Calculated properties

Calculations on AsNO in I212121, orthorhombic with vdW-DF2 yield a cell volume per atom of 16 Å³ per atom.
With HSE06+BSE, we obtain for B2ClBr5 in Pm, monoclinic a binding energy of the first direct exciton of 2.888 eV and a spectral position of the lowest-energy bright exciton of 3.705 eV.